| Formula | Space group | Method | low-frequency dielectric constant | observed |
|---|---|---|---|---|
| triclinic V(PO₄)F | P-1 | r2SCAN+U and HSE06 | 14 | - |
| monoclinic Bi₂O₃ | P2₁/c | r²SCAN | 47 | Bi2O3 (α, P21/c): static permittivity = 22.5 |
| triclinic ZnAl₂Se₃S | P1 | r²SCAN | 8 | - |
| Cs2LiScCl6 | R-3m | r2SCAN and r2SCAN+rVV10 | 8 | - |